Simulation summary

## PdNiZn2 (P4/mmm, No. 123), +1.6% [110] uniaxial strain, lateral dimensions fixed
PBEsol results
density of states within about 0.2 eV of the Fermi energy: 0.416 states/eV per atom
mean Fermi velocity ⟨vF⟩: 5.776 10⁵ m/s

## ordered PbS0.5Se0.5 (R-3m, No. 166)
LDA results
formation energy per atom: -0.65 eV/atom

## aluminium phosphide (P63/mmc, No. 194), at 2 GPa, starting from the P63/mmc structure
rev-vdW-DF2 results
V/N: 22.8 Å^3/atom

## molybdenum ditelluride, two-dimensional (2D) nanosheet, uniaxial strain of -1% in the sheet plane, transverse to the shortest primitive vector
LDA results
remark: doubtful
density of states within about 0.2 eV of the Fermi energy: 0.182 states/eV per atom

## magnesium acetylide (I4/mmm, No. 139)
HSE06@PBE results
calculated VBM–CBM gap: 2.94 eV

## Cd3PbSe4 (Pm-3m, No. 221)
PBE results
formation energy per atom: -0.47 eV/atom

## Pb3Hf2TiO9 (P4/mmm, No. 123), at 8 GPa
PBE results
unit-cell parameter a: 4.049 angstrom
lattice constant c: 12.05 angstrom
volumetric mass density: 9.840 g/cc
mean nearest-neighbor separation: 2.156 angstrom
minimum first-shell coordination distance d_min of O: 1.900 angstrom
distance from O to its farthest first-shell neighbor: 2.074 angstrom

## ordered Hf0.75Zr0.25O2 (P-4m2, No. 115), (001) plane strained biaxially by +1.2%
PBE results
V/N: 11.5 Å^3/atom